Computed values

compound  symmetry  case  theory  remark  formation energy [eV per atom]
Al₅InN₂P₄  Pm, #6  -  DFT (PBEsol)  -  -0.6
InAlO₃  R32, #155  -  DFT (PBEsol)  -  -2.3
Na₃AgLi₄S₄  P-43m, #215  -  SevenNet-0 (machine-learned potential)  -  -1.0
NiCdSn₂  P-3m1, #164  -  PET-OMat-S (machine-learned potential)  -  -0.1
GeSb2SeTe3  R3m  sheet, 1 layer  DFT-LDA  doubtful: it includes the strain energy of another functional's geometry  0.0
Mg4SnSiO8  F-43m  -  DFT (PBEsol)  -  -2.5
In4Al2Se3S3  Cm  -  PBE+D3  doubtful: it includes the strain energy of another functional's geometry  -0.6
Zr₂AlSb  Pmn2₁, #31  -  PET-MAD-S 1.6 (machine-learned potential)  -  -0.7
In₃Al₂P₄As  R3m, #160  -  DFT-LDA  -  -0.3
CsRb₃Au₇Sn₂  R3m, #160  -  DFT (PBEsol)  -  -0.3
Sn₃ZnO₄  Pmm2, #25  -  DFT-LDA  doubtful: it includes the strain energy of another functional's geometry  -1.3
Ga₃Al₂AsSb₄  Imm2, #44  -  DFT-LDA  doubtful: it includes the strain energy of another functional's geometry  -0.1
RbBSe3  P21/c  -  PW91  doubtful: it includes the strain energy of another functional's geometry  -0.6
SnPbGe₂Si₂  Cm, #8  -  r2SCAN meta-GGA  -  0.2
rhombohedral MoS₂  -  sheet, layer count 1  PBE+D2  doubtful: it includes the strain energy of another functional's geometry  -0.9
ordered Zn₀.₂₅Cd₀.₇₅O  Pm-3m, #221  -  DFT (PBEsol)  -  -1.1
TiNbSi₄  P2₁/m, #11  -  DFT (PBEsol)  -  -0.6
ordered AlAs₀.₇₅P₀.₂₅  P-43m, #215  -  DFT (PBEsol)  -  -0.5
HfZrTi₂O₈  P-1, #2  -  DFT (PBEsol)  -  -3.3
In₆Te₃Se₂S  -  sheet  DFT (PBE)  doubtful: it includes the strain energy of another functional's geometry  -0.4
Zr₆FeTe₂  P-62m, #189  -  LAK  -  -0.4
MgCd₂Zn₂Te₅  R3m, #160  -  DFT (PBEsol)  -  -0.5
NbWS₃Te  Pmm2, #25  -  vdW-DF-cx  -  -0.9
Ge₂Sb₂Se₅  P-3m1, #164  sheet, layer count 1  DFT-LDA  doubtful: it includes the strain energy of another functional's geometry  -0.2
Sc₂AlInN₄  Cmmm, #65  -  SCAN  -  -1.3
NbVB₄  Immm, #71  -  AM05  doubtful: it includes the strain energy of another functional's geometry  -0.8
Li₂AgAu₅  C222, #21  -  DFT-LDA  -  -0.3
Li4SiGeO6  Cm  -  optB86b-vdW  doubtful: it includes the strain energy of another functional's geometry  -2.4
CsTiICl₂  P4/mmm, #123  -  RPBE  doubtful: it includes the strain energy of another functional's geometry  -1.3
TaSnS₃Se  Pm, #6  -  DFT (PBE)  doubtful: it includes the strain energy of another functional's geometry  -0.6
ordered In₀.₂₅Ga₀.₇₅Sb  P-43m, #215  -  r2SCAN meta-GGA  -  -0.2
Sn₂SSe₂Te  Pm, #6  -  r²SCAN+rVV10  doubtful: it includes the strain energy of another functional's geometry  -0.4